Computed values

| compound | symmetry | theory | result |
|---|---|---|---|
| Tl9GaTi3O12 | P1 | r2SCAN | computed electronic band gap 2.01 eV |
| CdN<sub>40</sub>Sn<sub>20</sub>Zn<sub>19</sub> | P-4 | HSE06 | enthalpy of formation 0.05 eV per atom |
| Ni3In2Sn | Pmma | r2SCAN | D<sub>calc</sub> 8.53 g/cm^3; energy relative to the most stable decomposition products 1 meV atom⁻¹; cohesive energy 3.91 eV per atom; Fermi-level density of states 0.54 per eV per atom |
| fcc Ag | - | r2SCAN+rVV10 | magnetization M 0.00 μB per atom |
| Ca<sub>4</sub>Ga<sub>2</sub>O<sub>12</sub>PaTa | P-1 | r2SCAN | enthalpy of formation -3.10 eV per atom |
| KTi2O4 | Pmmn | r2SCAN | computed electronic band gap 0.13 eV |
| HfAuGa2 | P4/mmm | r2SCAN | enthalpy of formation -0.46 eV per atom |
| CdS<sub>2</sub>Sr | R-3m | r2SCAN+rVV10 | ionisation energy of a hydrogen-like donor 13.9 meV; effective Bohr radius of a hydrogenic donor 31.9 Å; static dielectric constant for point-charge screening 16.1 |